Calculated properties

Within r2SCAN meta-GGA, AuLaSrGe in #216 is found to have a formation energy per atom of -0.82 eV atom⁻¹. Within r2SCAN meta-GGA, Sn2GaInAg8Sb4 in #42 (remark: doubtful: it includes the strain energy of another functional's geometry) is found to have a formation energy per atom of 0.16 eV atom⁻¹. Within r2SCAN+rVV10, Ni3Cu2Ti in #44 is found to have a formation energy per atom of -0.12 eV atom⁻¹. In3PdSc4 in #123 was studied in HSE06 hybrid DFT (remark: doubtful: it includes the strain energy of another functional's geometry), where its formation energy per atom equals -0.65 eV atom⁻¹. Within AM05, Zn2CdBeS4 in #8 (remark: doubtful: it includes the strain energy of another functional's geometry) is found to have a formation energy per atom of -0.70 eV atom⁻¹. InAgZr2 in #123 was studied in HSE06 hybrid DFT (remark: doubtful: it includes the strain energy of another functional's geometry), where its formation energy per atom equals -0.19 eV atom⁻¹. RhMnHf2 in #123 was studied in r2SCAN meta-GGA, where its formation energy per atom equals -0.58 eV atom⁻¹. Within DFT (PBEsol), SnZn3Se4 in #121 is found to have a formation energy per atom of -0.46 eV atom⁻¹. Within rVV10, a 2D sheet of GaAgP2S6 in #5 (layer number N = 1) is found to have a formation energy per atom of -0.33 eV atom⁻¹. Bi4Sc3ZrCd4 in #121 was studied in MACE-MPA-0 (machine-learned potential), where its formation energy per atom equals -0.30 eV atom⁻¹. Within HSE06 hybrid DFT, BaAuZn2Si in I4mm (remark: doubtful: it includes the strain energy of another functional's geometry) is found to have a formation energy per atom of -0.41 eV atom⁻¹. Within DFT (PBEsol), Be4Si4SbNAs6 in #1 is found to have a formation energy per atom of -0.14 eV atom⁻¹.